Compound; Symmetry; Case; Method; ε_trans along [001] at ε_axial = +7.5% [%]; ε_trans along [001] at ε_axial = +10% [%]
Cu; Fm-3m; ordered alloy with Zr on 1 of 16 Cu sites, neutral Cu15Zr cell of symmetry Fmmm, in tension along [110], other stresses relaxed; DFT-r2SCAN; -8.1; -13.3